Computed values

reaction Ni(acac)2* → Ni(acac)* + acac* on Ni/Si-terminated NiSi(111) precovered with 7.8 Ni per nm², 1.54 nm² cell, acac: acetylacetonate | rev-vdW-DF2 (remark: the surface itself rearranges; DFT didn't follow the whole path) | nickel-oxygen distance in the activated complex (bond being broken): 5.08 Å | magnitude of the imaginary vibrational wavenumber at the saddle point, slab kept rigid: 36 cm⁻¹ | q_ads(TS), net Bader charge: -1.38 e | E_ZPE(TS) − E_ZPE(IS): -0.08 eV